Calculated properties

[harmonic transition-state theory on r2SCAN+rVV10//rev-vdW-DF2] SiCl2I(ads) → SiClI(ads) + Cl(ads) on tetragonal MoSi2(110) (Mo/Si termination) (remark: the same calculation in rev-vdW-DF2 missed its lab check on barriers): log10 of the forward rate constant in s⁻¹ (200 °C) = 11.4, log10 of the forward rate constant in s⁻¹ (300 °C) = 11.6, log10 of the forward rate constant in s⁻¹ (400 °C) = 11.8, log10 of the backward rate constant in s⁻¹ (300 °C, per site at unit coverages) = 11.4
[harmonic transition-state theory on r2SCAN+rVV10//rev-vdW-DF2] surface step SiH3OC(CH3)(CHC(CH3)(O))* → acac* + SiH3* on the Co/Si-terminated CoSi2(110) surface, acac: acetylacetonate (remark: the same calculation in rev-vdW-DF2 missed its lab check on barriers; a lower, chelated state may have been missed; it probably has a faster way to split): log10 of the forward rate constant in s⁻¹ (200 °C) = 3.0, log10 of the forward rate constant in s⁻¹ (300 °C) = 4.6, log10 of the forward rate constant in s⁻¹ (400 °C) = 5.7